Relaxed structures from a DFT study of interstitial H in amorphous In-Hf oxide (In:Hf = 5:1)

They can include metastable forms and reference structures, such as a clean host or a free molecule. Learned potentials proposed many of the starting structures, and made any amorphous part.

A periodic cell (HHf10In50O95, charge +1), relaxed in HSE06:
156
Lattice="12.6403 0 0 0 12.6403 0 0 0 12.6403" pbc="T T T"
O 3.643 9.55 0.003
O 11.947 9.567 0.027
In 1.403 9.61 0.119
O 0.03 4.316 0.189
O 2.906 4.887 0.239
In 3.55 6.969 0.161
O 1.736 11.791 0.22
O 5.473 5.952 0.28
O 8.011 6.02 0.299
H 8.239 11.87 0.484
In 12.549 0.164 0.572
O 9.182 8.911 0.623
In 0.133 6.45 0.797
Hf 7.333 9.642 0.965
In 9.65 6.966 1.202
In 10.551 10.423 1.256
O 7.104 1.026 1.454
In 4.087 11.035 1.54
In 8.898 2.385 1.638
O 12.307 1.665 1.923
O 10.418 4.016 1.88
Hf 6.768 5.664 1.944
O 6.756 8.003 1.886
O 6.169 10.98 1.952
O 8.682 11.068 1.987
O 2.092 2.938 2.139
O 5.003 4.19 2.116
O 11.432 7.404 2.242
O 1.401 9.491 2.185
In 12.566 3.663 2.336
O 3.579 6.969 2.307
O 7.609 3.838 2.45
O 11.851 11.664 2.357
O 0.913 5.485 2.484
In 2.959 4.882 2.581
O 8.688 6.196 2.949
O 3.065 12.119 3.04
O 9.38 1.017 3.132
Hf 7.381 12.213 3.094
O 4.097 9.634 3.196
In 2.405 1.46 3.535
In 6 3.019 3.532
In 5.441 8.193 3.501
In 2.42 8.272 3.493
In 0.964 11.053 3.461
In 11.538 0.894 3.629
In 9.802 4.457 3.83
O 6.2 6.289 3.831
Hf 11.558 7.795 4.233
O 6.998 1.326 4.285
O 11.656 3.142 4.271
O 0.878 0.274 4.42
O 9.732 8.772 4.409
O 4.281 2.059 4.45
O 5.848 11.626 4.537
O 0.892 7.357 4.577
O 12.114 9.866 4.579
O 2.984 4.858 4.739
In 8.287 7.281 4.69
O 10.541 6.095 4.92
In 3.877 11.015 4.903
O 8.359 11.552 4.877
O 2.124 9.918 4.956
In 10.27 10.782 5.043
O 6.768 8.642 5.077
O 8.727 3.324 5.168
In 8.958 1.224 5.309
O 5.661 4.123 5.34
O 3.889 7.521 5.317
O 10.8 0.213 5.412
O 1.818 2.528 5.414
In 5.582 0.736 5.752
In 5.393 6.144 5.832
Hf 3.718 3.412 6.021
In 2.021 6.241 5.954
In 12.53 3.155 6.173
In 6.992 10.395 6.191
O 7.534 6.032 6.41
O 11.63 7.937 6.416
In 0.636 9.565 6.418
O 3.765 12.566 6.413
In 7.384 3.857 6.603
In 1.82 0.752 6.702
O 4.843 10.206 6.773
O 0.601 5.052 7.032
In 11.199 5.965 6.963
O 6.016 2.293 7.061
O 10.784 3.962 7.124
O 10.636 10.729 7.074
O 1.424 11.416 7.213
O 3.958 5.112 7.291
O 1.879 7.87 7.28
In 3.899 8.513 7.26
O 6.59 12.173 7.342
O 8.979 1.11 7.408
O 3.105 2.371 7.592
O 0.129 1.679 7.666
O 8.161 9.184 7.696
O 5.426 7.184 7.877
In 10.5 8.886 7.926
In 10.503 12.475 8.128
O 9.758 6.788 8.259
In 7.58 7.117 8.27
O 0.08 9.349 8.418
In 4.804 11.716 8.415
In 7.128 1.237 8.533
O 7.935 3.386 8.59
In 10.027 3.303 8.887
In 0.787 4.88 9.233
Hf 4.405 5.862 9.249
O 3.252 8.837 9.25
In 1.477 11.201 9.225
Hf 1.295 8.032 9.379
O 2.416 6.193 9.496
O 12.347 6.673 9.515
O 5.148 0.86 9.587
O 10.633 1.428 9.609
In 3.623 2.353 9.563
O 5.989 10.289 9.595
O 12.225 12.101 9.632
O 2.019 0.643 9.708
Hf 0.15 1.65 9.786
O 6.577 5.724 9.777
In 8.047 9.919 9.753
O 9.375 11.502 9.754
O 11.853 3.63 9.984
O 10.386 8.968 10.004
O 1.693 3.222 10.06
O 3.511 11.189 10.103
O 4.583 4.131 10.212
O 8.115 7.836 10.228
In 10.254 6.868 10.355
In 7.391 3.945 10.543
O 9.393 4.668 10.531
O 7.656 1.304 10.55
O 1.055 9.687 10.656
Hf 4.548 9.467 10.765
In 11.517 10.461 10.813
O 4.591 7.348 10.861
In 9.502 0.492 11.166
In 3.041 0.097 11.528
In 6.721 7.03 11.558
O 0.392 1.581 11.797
O 3.498 2.148 11.905
O 6.369 9.157 11.938
In 10.791 4.019 12.02
O 6.461 2.96 12.118
Hf 6.432 0.848 12.209
O 7.837 11.889 12.228
In 1.697 3.199 12.304
O 10.916 6.277 12.266
O 10.826 11.963 12.301
O 9.678 2.267 12.381
O 1.569 7.488 12.389
In 4.695 3.925 12.509
O 4.81 12.368 12.593

A periodic cell (HHf10In50O95, charge +1), relaxed in r2SCAN:
156
Lattice="12.6403 0 0 0 12.6403 0 0 0 12.6403" pbc="T T T"
O 3.617 9.489 0
In 3.565 6.971 0.103
In 1.384 9.591 0.14
O 11.934 9.647 0.109
O 0.066 4.324 0.236
O 2.99 4.896 0.2
O 5.526 5.916 0.227
O 8.08 5.99 0.251
O 1.825 11.786 0.294
O 9.185 9.008 0.465
In 12.613 0.15 0.641
In 0.137 6.478 0.822
Hf 7.361 9.819 0.833
In 9.634 7.098 1.162
In 10.502 10.515 1.29
O 7.236 0.881 1.424
In 3.985 11.026 1.524
In 8.891 2.325 1.559
O 6.832 8.02 1.726
O 10.468 3.927 1.835
Hf 6.821 5.672 1.891
O 6.111 10.962 1.972
O 0.064 1.621 2.098
O 2.235 3.011 2.082
O 5.093 4.202 2.085
O 1.43 9.478 2.212
O 8.676 10.922 2.214
O 3.63 7.009 2.264
O 11.417 7.426 2.257
In 12.623 3.694 2.362
O 11.849 11.716 2.427
O 7.697 3.83 2.476
In 3.041 4.933 2.55
O 0.967 5.531 2.509
O 8.723 6.22 2.908
O 9.505 1.059 3.125
O 3.035 12.128 3.076
Hf 7.348 12.144 3.092
O 4.076 9.643 3.208
In 5.528 8.267 3.312
In 2.341 1.485 3.475
In 6.024 3.049 3.545
In 2.439 8.24 3.542
In 0.964 11.038 3.501
In 11.604 0.925 3.687
In 9.763 4.456 3.777
O 6.212 6.329 3.759
O 6.998 1.319 4.238
O 11.623 3.168 4.258
Hf 11.515 7.786 4.254
O 9.69 8.78 4.407
O 0.902 0.254 4.53
O 4.273 2.063 4.451
O 0.841 7.369 4.606
O 12.075 9.875 4.556
O 5.851 11.604 4.564
O 3.018 4.881 4.702
In 8.274 7.268 4.694
O 10.519 6.084 4.949
In 3.865 11.001 4.909
O 6.716 8.634 5.041
O 2.102 9.907 5.018
In 10.233 10.773 5.035
O 8.365 11.64 4.959
In 8.952 1.269 5.21
O 8.721 3.345 5.229
O 5.667 4.168 5.325
O 3.794 7.52 5.312
O 1.777 2.588 5.362
O 10.829 0.324 5.531
In 5.566 0.748 5.734
In 5.374 6.217 5.765
Hf 3.711 3.439 5.996
In 2.004 6.226 5.955
In 12.491 3.194 6.168
In 6.954 10.36 6.218
O 7.489 6.077 6.411
In 0.55 9.562 6.436
O 11.528 8.022 6.461
O 3.752 12.554 6.451
In 1.805 0.775 6.632
In 7.359 3.929 6.651
O 4.809 10.184 6.772
O 0.6 5.028 7.021
O 5.969 2.337 7.055
In 11.207 6.038 7.051
O 10.712 10.777 7.06
O 10.765 3.997 7.172
O 1.204 11.521 7.209
O 3.948 5.119 7.273
O 1.794 7.831 7.307
In 3.8 8.511 7.255
O 6.568 12.203 7.345
H 8.466 12.563 7.259
O 8.884 0.796 7.377
O 0.028 1.614 7.635
O 3.037 2.402 7.56
O 8.139 9.262 7.692
In 11.063 0.02 7.813
O 5.377 7.222 7.861
In 10.334 8.987 7.994
O 9.657 6.786 8.263
In 7.532 7.253 8.28
In 4.738 11.706 8.386
O 0.145 9.422 8.455
In 6.976 1.295 8.606
O 7.95 3.293 8.628
In 10.062 3.407 8.987
In 0.81 4.87 9.224
Hf 4.409 5.865 9.224
O 3.169 8.849 9.248
In 1.449 11.18 9.222
O 12.299 6.605 9.352
Hf 1.227 8.031 9.429
O 10.646 1.439 9.455
In 3.607 2.373 9.537
O 2.427 6.188 9.512
O 5.088 0.845 9.58
O 5.9 10.292 9.556
O 2.025 0.683 9.686
O 6.609 5.786 9.732
O 12.264 12.169 9.709
Hf 0.175 1.673 9.869
O 9.558 11.295 9.904
O 10.639 8.803 10.021
O 1.703 3.227 10.074
O 11.871 3.637 10.088
O 3.454 11.19 10.099
O 4.689 4.106 10.159
In 7.891 10.095 10.17
O 8.137 7.953 10.255
In 10.212 6.825 10.353
O 7.681 1.03 10.529
In 7.342 4.004 10.562
O 9.374 4.715 10.566
Hf 4.486 9.45 10.747
O 1.016 9.696 10.71
O 4.577 7.333 10.815
In 11.447 10.475 10.848
In 9.612 0.459 11.044
In 3.049 0.116 11.509
In 6.747 7.062 11.556
O 0.406 1.581 11.854
O 3.501 2.158 11.886
O 6.298 9.134 11.875
O 6.537 2.834 12.081
In 10.775 4.066 12.121
O 7.599 11.459 12.075
Hf 6.548 0.549 12.198
O 9.699 2.253 12.293
O 10.938 6.292 12.289
O 1.545 7.468 12.317
In 1.741 3.217 12.37
O 10.836 12.056 12.39
In 4.774 3.845 12.504
O 4.79 12.313 12.588

A periodic cell (HHf10In50O95, charge +1), relaxed in HSE06:
156
Lattice="12.6403 0 0 0 12.6403 0 0 0 12.6403" pbc="T T T"
O 3.607 9.539 0
In 3.562 6.925 0.138
In 1.366 9.593 0.131
O 11.914 9.68 0.093
O 0.059 4.33 0.227
O 2.994 4.858 0.236
O 5.533 5.889 0.244
O 8.077 6.012 0.278
O 1.793 11.79 0.259
O 9.166 9 0.517
In 12.597 0.152 0.613
In 0.122 6.45 0.848
Hf 7.335 9.802 0.915
In 9.638 7.085 1.174
In 10.472 10.559 1.258
O 7.247 0.906 1.413
In 3.994 11.048 1.521
In 8.925 2.34 1.56
O 6.782 8.013 1.768
O 10.442 3.97 1.862
Hf 6.82 5.66 1.911
O 12.455 1.667 1.973
O 6.098 10.994 2
O 2.157 2.966 2.119
O 5.061 4.167 2.096
O 1.411 9.525 2.209
O 8.661 10.925 2.221
O 3.6 6.991 2.288
O 11.409 7.403 2.266
In 12.593 3.679 2.353
O 7.67 3.821 2.444
O 11.835 11.71 2.405
O 0.951 5.498 2.53
In 3.015 4.891 2.556
O 8.723 6.225 2.956
O 9.465 1.055 3.139
O 3.064 12.137 3.073
Hf 7.355 12.18 3.098
O 4.054 9.641 3.199
In 5.449 8.213 3.335
In 2.405 1.482 3.516
In 6.033 3.043 3.547
In 2.41 8.276 3.506
In 0.932 11.066 3.498
In 11.579 0.922 3.651
In 9.795 4.479 3.814
O 6.198 6.307 3.774
O 6.99 1.329 4.263
O 11.634 3.15 4.261
Hf 11.484 7.768 4.262
O 0.889 0.309 4.43
O 9.677 8.748 4.448
O 4.29 2.054 4.474
O 0.848 7.441 4.622
O 12.048 9.894 4.572
O 5.844 11.632 4.58
O 3.044 4.876 4.701
In 8.2 7.302 4.694
In 3.877 11.008 4.886
O 8.36 11.635 4.943
O 10.636 6.049 4.97
O 6.673 8.671 4.992
O 2.091 9.972 5.023
In 10.206 10.758 5.064
In 8.955 1.268 5.225
O 8.741 3.353 5.225
O 5.684 4.155 5.325
O 3.822 7.52 5.294
O 1.814 2.594 5.39
O 10.844 0.3 5.513
In 5.562 0.745 5.765
In 5.368 6.189 5.779
In 2.018 6.225 5.904
Hf 3.748 3.447 6.015
In 12.502 3.243 6.141
In 6.935 10.376 6.195
O 7.471 6.069 6.406
In 0.571 9.474 6.364
O 11.514 8.056 6.497
O 3.716 12.528 6.458
In 7.376 3.914 6.643
In 1.861 0.856 6.673
O 4.788 10.187 6.771
O 0.644 5.034 6.986
O 5.975 2.342 7.057
In 11.245 6.071 7.111
O 10.524 10.823 7.116
O 10.809 4.038 7.198
In 3.835 8.491 7.243
O 0.882 11.746 7.199
O 8.818 0.933 7.339
O 3.972 5.127 7.276
O 1.843 7.791 7.275
H 8.743 12.61 7.337
O 6.534 12.189 7.35
O 8.094 9.166 7.55
O 0.089 1.737 7.649
O 3.101 2.414 7.585
In 11.475 12.562 7.654
O 5.383 7.21 7.882
In 10.198 8.992 7.961
O 9.63 6.785 8.262
In 7.519 7.242 8.292
O 0.358 9.515 8.369
In 4.765 11.69 8.409
In 6.994 1.278 8.589
O 7.956 3.298 8.633
In 10.082 3.342 8.954
In 0.826 4.838 9.181
Hf 4.395 5.88 9.25
O 12.315 6.562 9.242
O 3.206 8.787 9.242
In 1.446 11.184 9.199
O 10.695 1.388 9.402
Hf 1.24 8.02 9.378
O 2.412 6.179 9.529
O 5.099 0.844 9.572
In 3.627 2.373 9.564
O 5.886 10.269 9.593
O 2.034 0.676 9.665
O 6.61 5.806 9.777
O 12.284 12.138 9.75
Hf 0.179 1.675 9.872
O 10.849 8.738 9.889
O 1.71 3.228 10.068
O 11.875 3.62 10.085
O 3.427 11.172 10.057
O 9.52 11.169 10.054
O 4.656 4.129 10.169
In 10.222 6.836 10.329
O 8.178 7.972 10.269
In 7.809 10.1 10.367
O 7.697 0.937 10.514
O 9.403 4.708 10.531
In 7.386 4.024 10.552
O 1.034 9.63 10.695
Hf 4.455 9.426 10.76
In 11.425 10.443 10.84
O 4.56 7.318 10.875
In 9.654 0.456 10.979
In 3.032 0.109 11.498
In 6.761 7.059 11.578
O 0.452 1.578 11.841
O 3.491 2.158 11.881
O 6.307 9.107 11.9
O 6.53 2.833 12.009
In 10.788 4.064 12.083
O 7.531 11.427 12.146
Hf 6.551 0.552 12.198
O 9.688 2.278 12.274
O 10.932 6.301 12.273
In 1.732 3.219 12.356
O 1.56 7.462 12.442
O 10.82 12.088 12.383
In 4.784 3.833 12.499
O 4.77 12.346 12.584

A periodic cell (HHf10In50O95, charge +1), relaxed in r2SCAN:
156
Lattice="12.6403 0 0 0 12.6403 0 0 0 12.6403" pbc="T T T"
In 3.551 6.971 0.096
In 1.391 9.596 0.129
O 11.951 9.633 0.072
O 0.052 4.306 0.229
O 2.967 4.897 0.205
O 5.507 5.925 0.236
O 8.065 5.992 0.253
O 1.806 11.781 0.289
O 9.201 9.005 0.444
In 12.602 0.148 0.654
In 0.13 6.47 0.808
Hf 7.392 9.859 0.786
In 9.618 7.096 1.167
In 10.53 10.476 1.281
O 7.23 0.885 1.418
In 4.015 11.035 1.522
In 8.891 2.306 1.614
O 6.866 8.049 1.698
O 10.471 3.913 1.857
Hf 6.81 5.672 1.89
O 6.136 10.951 1.965
O 0.043 1.595 2.119
O 2.209 3.008 2.091
O 5.077 4.21 2.103
O 3.614 6.994 2.248
O 11.417 7.454 2.24
O 1.402 9.455 2.214
O 8.705 10.932 2.2
In 12.616 3.675 2.364
O 7.676 3.836 2.455
O 0.937 5.531 2.512
O 11.833 11.685 2.458
In 3.021 4.929 2.558
O 8.721 6.213 2.909
O 3.03 12.124 3.063
Hf 7.365 12.154 3.091
O 9.486 1.04 3.198
O 4.09 9.642 3.19
In 5.599 8.337 3.292
In 2.343 1.482 3.486
In 2.467 8.23 3.524
In 0.968 11.03 3.502
In 6.03 3.05 3.554
In 11.591 0.915 3.724
O 6.212 6.374 3.749
In 9.759 4.437 3.776
O 7.001 1.314 4.238
Hf 11.543 7.768 4.235
O 11.637 3.133 4.276
O 4.272 2.073 4.446
O 9.72 8.764 4.39
O 0.909 0.242 4.543
O 5.848 11.61 4.542
O 0.871 7.391 4.633
O 12.086 9.88 4.644
O 3.006 4.864 4.709
In 8.28 7.269 4.681
O 10.557 6.063 4.906
In 10.224 10.771 4.943
In 3.874 11.011 4.904
O 8.353 11.606 4.948
O 6.748 8.657 5.05
O 2.135 9.896 4.976
O 8.685 3.345 5.175
In 8.933 1.232 5.321
O 5.661 4.187 5.329
O 3.791 7.519 5.339
O 1.785 2.569 5.382
O 10.843 0.183 5.543
In 5.57 0.752 5.728
In 5.384 6.228 5.751
Hf 3.716 3.425 6.012
In 2.03 6.212 5.977
In 12.514 3.18 6.181
In 6.951 10.383 6.223
O 7.514 6.091 6.397
O 11.548 7.96 6.437
In 0.659 9.472 6.416
O 3.754 12.565 6.435
In 1.79 0.736 6.638
In 7.367 3.918 6.634
O 4.814 10.199 6.768
O 5.981 2.327 7.046
O 0.591 5.037 7.035
In 11.179 5.966 6.992
O 10.759 3.951 7.149
O 10.289 10.801 7.176
O 1.304 11.423 7.194
O 3.913 5.125 7.282
O 1.815 7.833 7.331
In 3.84 8.517 7.274
O 6.582 12.202 7.318
O 9.03 1.137 7.415
H 9.358 10.817 7.477
O 0.004 1.584 7.635
O 3.034 2.382 7.569
O 8.166 9.284 7.751
In 10.891 0.156 7.862
O 5.395 7.206 7.855
In 10.509 8.833 8.048
O 9.691 6.751 8.271
In 7.548 7.227 8.279
O 0.024 9.384 8.411
In 4.771 11.744 8.393
In 7.145 1.246 8.517
O 7.903 3.376 8.623
In 10.01 3.338 8.949
In 0.797 4.887 9.246
Hf 4.406 5.861 9.231
O 3.17 8.869 9.247
In 1.464 11.208 9.217
O 12.306 6.645 9.43
Hf 1.229 8.034 9.431
In 3.636 2.355 9.537
O 2.417 6.21 9.527
O 5.912 10.285 9.532
O 5.159 0.864 9.574
O 10.661 1.459 9.613
O 12.241 12.155 9.619
O 2.02 0.675 9.695
O 6.584 5.781 9.745
Hf 0.169 1.685 9.873
O 9.537 11.34 9.869
O 11.863 3.653 10.036
O 1.708 3.226 10.07
O 10.549 8.813 10.095
In 7.927 10.044 10.07
O 3.476 11.207 10.106
O 4.662 4.113 10.178
O 8.13 7.904 10.249
In 10.196 6.788 10.389
O 7.698 1.146 10.525
In 7.312 3.976 10.557
O 9.365 4.67 10.575
Hf 4.5 9.467 10.741
O 1.01 9.714 10.665
O 4.57 7.346 10.815
In 11.446 10.497 10.82
In 9.558 0.436 11.123
In 3.044 0.115 11.524
In 6.73 7.061 11.562
O 6.319 9.155 11.848
O 0.402 1.57 11.854
O 3.498 2.153 11.893
O 6.51 2.847 12.108
In 10.763 4.027 12.111
O 7.629 11.524 12.051
Hf 6.538 0.598 12.173
O 10.921 6.263 12.311
O 1.535 7.476 12.299
O 9.719 2.212 12.371
In 1.734 3.216 12.353
O 10.852 12.025 12.386
In 4.754 3.853 12.525
O 3.618 9.503 12.635
O 4.797 12.323 12.59

A periodic cell (HHf10In50O95, charge +1), relaxed in HSE06:
156
Lattice="12.6403 0 0 0 12.6403 0 0 0 12.6403" pbc="T T T"
O 11.937 9.696 0.048
In 3.548 6.927 0.12
In 1.374 9.605 0.108
O 0.054 4.308 0.229
O 2.974 4.86 0.223
O 5.516 5.895 0.24
O 1.772 11.796 0.24
O 8.062 6.028 0.279
O 9.182 8.996 0.498
In 12.594 0.154 0.627
In 0.122 6.449 0.844
Hf 7.355 9.812 0.879
In 9.629 7.088 1.188
In 10.5 10.52 1.252
O 7.267 0.888 1.397
In 4.023 11.04 1.519
In 8.909 2.323 1.616
O 6.81 8.03 1.768
O 10.459 3.937 1.882
Hf 6.811 5.664 1.905
O 12.537 1.62 2.04
O 6.124 10.992 1.975
O 2.169 2.97 2.127
O 5.054 4.181 2.109
O 1.396 9.503 2.193
O 8.689 10.924 2.21
O 3.598 6.98 2.271
O 11.415 7.432 2.259
In 12.608 3.657 2.362
O 7.653 3.825 2.436
O 11.826 11.683 2.436
O 0.936 5.493 2.52
In 3.006 4.895 2.562
O 8.721 6.214 2.947
O 3.052 12.128 3.05
Hf 7.37 12.173 3.094
O 9.47 1.045 3.194
O 4.085 9.634 3.179
In 5.496 8.234 3.342
In 2.397 1.472 3.512
In 2.431 8.266 3.483
In 0.95 11.049 3.49
In 6.033 3.065 3.575
In 11.582 0.91 3.694
In 9.792 4.455 3.807
O 6.198 6.311 3.777
O 6.995 1.324 4.238
O 11.651 3.121 4.281
Hf 11.526 7.764 4.26
O 9.709 8.75 4.421
O 0.912 0.269 4.485
O 4.283 2.079 4.467
O 0.875 7.414 4.606
O 5.855 11.62 4.552
O 2.994 4.864 4.708
In 8.239 7.288 4.69
O 12.073 9.897 4.653
O 10.623 6.042 4.931
In 3.887 11.011 4.884
O 8.357 11.602 4.94
O 6.707 8.649 5.021
O 2.129 9.924 4.952
In 10.211 10.76 4.976
O 8.709 3.349 5.178
In 8.932 1.234 5.305
O 3.827 7.509 5.327
O 1.796 2.559 5.404
O 5.663 4.157 5.37
O 10.846 0.18 5.51
In 5.584 0.744 5.745
In 5.389 6.195 5.793
In 2.03 6.241 5.934
Hf 3.704 3.441 6.011
In 12.527 3.203 6.165
In 6.952 10.366 6.198
O 7.508 6.079 6.41
In 0.665 9.515 6.396
O 3.763 12.557 6.406
O 11.54 7.979 6.451
In 1.824 0.751 6.643
In 7.401 3.906 6.646
O 4.814 10.197 6.764
O 6.092 2.283 7.044
O 0.626 5.043 7.007
In 11.215 5.995 7.035
O 10.805 3.98 7.178
O 10.29 10.852 7.213
O 1.295 11.467 7.193
O 3.926 5.133 7.282
O 1.834 7.859 7.28
In 3.863 8.51 7.258
O 6.59 12.166 7.327
O 9.041 1.104 7.385
H 9.367 10.906 7.513
O 0.021 1.602 7.612
O 3.084 2.37 7.571
O 8.214 9.206 7.59
In 10.939 0.211 7.793
O 5.402 7.206 7.873
In 10.435 8.85 8.019
O 9.682 6.738 8.287
In 7.555 7.264 8.282
O 0.048 9.416 8.367
In 4.794 11.721 8.4
In 7.184 1.208 8.516
O 7.94 3.361 8.646
In 10.039 3.385 8.964
In 0.817 4.878 9.213
Hf 4.397 5.875 9.243
O 3.185 8.838 9.228
In 1.439 11.212 9.212
O 12.314 6.619 9.345
Hf 1.219 8.046 9.353
O 5.157 0.855 9.542
In 3.653 2.351 9.541
O 2.405 6.217 9.509
O 10.668 1.48 9.569
O 5.911 10.259 9.563
O 12.222 12.16 9.613
O 2.013 0.669 9.699
O 6.59 5.802 9.772
Hf 0.179 1.689 9.861
O 1.715 3.225 10.042
O 11.882 3.664 10.042
O 10.643 8.773 10.047
O 9.51 11.28 9.966
O 3.464 11.196 10.077
O 4.643 4.125 10.168
O 8.125 7.956 10.253
In 7.86 10.087 10.293
In 10.219 6.795 10.38
O 7.703 1.024 10.521
In 7.326 4.005 10.546
O 9.378 4.692 10.584
O 1.019 9.68 10.639
Hf 4.47 9.45 10.745
In 11.421 10.496 10.8
O 4.542 7.332 10.856
In 9.607 0.474 11.087
In 3.047 0.105 11.509
In 6.735 7.06 11.569
O 0.391 1.588 11.835
O 3.48 2.155 11.877
O 6.297 9.119 11.899
O 6.502 2.833 12.038
In 10.775 4.039 12.111
O 7.566 11.443 12.094
Hf 6.551 0.568 12.182
In 1.722 3.217 12.324
O 10.925 6.271 12.313
O 9.698 2.256 12.353
O 1.548 7.474 12.418
O 10.833 12.067 12.384
In 4.762 3.83 12.523
O 3.6 9.556 12.625
O 4.782 12.357 12.597

A periodic cell (HHf10In50O95, charge -1), relaxed in r2SCAN:
156
Lattice="12.6403 0 0 0 12.6403 0 0 0 12.6403" pbc="T T T"
O 3.541 9.434 0.002
O 11.929 9.616 0.034
O 0.101 4.339 0.14
In 3.567 6.938 0.116
In 1.375 9.579 0.105
O 3.12 4.775 0.199
O 1.749 11.793 0.239
O 5.506 5.978 0.289
O 8.059 6.021 0.265
O 5.747 2.008 0.545
O 9.222 8.897 0.511
In 12.563 0.2 0.591
In 0.139 6.471 0.81
Hf 7.416 9.708 0.873
H 6.474 2.393 1.058
In 9.657 6.979 1.208
O 7.798 0.689 1.307
In 10.523 10.454 1.26
In 4.049 10.98 1.462
In 9.215 2.33 1.624
O 6.243 11.249 1.701
O 11.978 1.737 1.831
O 10.487 4.129 1.878
Hf 6.806 5.643 1.908
O 6.87 8.016 1.881
O 2.05 2.872 2.072
O 7.633 3.711 2.207
O 5.11 4.314 2.243
O 1.402 9.441 2.177
In 12.607 3.67 2.291
O 3.625 6.984 2.274
O 11.435 7.418 2.269
O 8.754 10.771 2.323
O 1.002 5.487 2.446
O 11.876 11.698 2.359
In 3.053 4.848 2.49
O 8.726 6.144 2.966
O 3.093 12.113 2.994
O 4.153 9.656 3.123
Hf 7.543 12.194 3.082
O 9.47 1.01 3.26
In 5.479 8.175 3.408
In 0.994 11.041 3.42
In 2.495 1.46 3.524
In 2.449 8.237 3.495
In 6.138 3.132 3.625
In 11.593 0.915 3.692
O 6.286 6.295 3.841
In 9.863 4.483 3.866
O 7.022 1.324 4.205
O 11.661 3.162 4.259
Hf 11.548 7.803 4.263
O 0.904 0.287 4.353
O 4.332 2.132 4.425
O 9.718 8.769 4.506
O 12.109 9.896 4.528
O 5.927 11.591 4.476
O 2.955 4.861 4.646
O 0.873 7.358 4.574
In 8.264 7.276 4.69
In 3.921 11.027 4.83
O 2.15 9.914 4.927
O 10.605 6.101 4.971
In 10.286 10.823 5.021
O 8.41 11.653 4.992
O 8.594 3.39 5.103
O 6.72 8.639 5.101
O 3.851 7.555 5.229
O 1.791 2.548 5.349
In 8.951 1.28 5.371
O 5.663 4.194 5.42
O 10.854 0.312 5.55
In 5.634 0.742 5.717
In 5.414 6.238 5.819
Hf 3.702 3.477 5.949
In 2.036 6.23 5.942
In 12.499 3.189 6.173
In 7.017 10.41 6.205
O 3.763 12.617 6.27
O 7.546 6.083 6.447
O 11.626 8.017 6.444
In 0.598 9.596 6.391
In 1.83 0.797 6.683
In 7.405 3.928 6.719
O 4.824 10.244 6.738
O 6.097 2.293 7.031
O 0.592 5.051 7.009
O 10.745 10.772 7.043
O 10.719 4.023 7.104
In 11.225 6.05 7.067
O 1.415 11.458 7.129
O 3.83 5.224 7.2
In 3.813 8.573 7.189
O 1.824 7.883 7.25
O 6.606 12.192 7.335
O 8.964 1.213 7.473
O 3.08 2.429 7.505
O 0.084 1.693 7.646
O 5.367 7.274 7.772
O 8.144 9.312 7.759
In 10.388 8.975 7.919
In 10.575 12.571 8.044
O 9.688 6.901 8.23
In 7.524 7.277 8.287
O 0.126 9.44 8.42
In 4.798 11.689 8.379
In 7.082 1.269 8.637
O 7.884 3.376 8.737
In 9.99 3.351 8.896
In 0.784 4.904 9.204
Hf 4.373 5.942 9.19
O 3.216 8.834 9.218
In 1.443 11.191 9.154
O 5.088 0.863 9.399
O 12.28 6.689 9.353
Hf 1.265 8.061 9.379
In 3.595 2.354 9.475
O 2.367 6.233 9.491
O 2.007 0.666 9.566
O 10.633 1.476 9.612
O 6.532 5.879 9.647
O 5.948 10.274 9.619
O 12.25 12.16 9.636
O 9.494 11.567 9.714
Hf 0.148 1.676 9.777
O 1.669 3.23 9.999
O 11.85 3.662 9.964
O 4.482 4.181 10.043
O 10.425 9.008 10.006
In 8.025 10.091 10.03
O 3.437 11.178 10.028
O 8.107 7.954 10.293
O 9.449 4.856 10.444
In 10.194 6.943 10.352
In 7.386 4.14 10.714
O 1.024 9.697 10.667
O 7.487 0.994 10.783
O 4.532 7.339 10.814
Hf 4.494 9.476 10.781
In 11.491 10.541 10.81
In 9.505 0.54 11.166
In 2.99 0.101 11.445
In 6.696 7.049 11.547
O 3.493 2.118 11.709
O 0.483 1.561 11.78
In 10.842 4.134 11.938
O 6.167 9.05 12.049
O 7.801 11.167 11.993
O 9.735 2.39 12.261
In 1.786 3.225 12.255
In 4.954 3.796 12.27
O 10.964 6.337 12.261
O 1.556 7.434 12.315
O 10.8 12.025 12.339
Hf 6.589 0.156 12.421
O 4.732 11.999 12.355
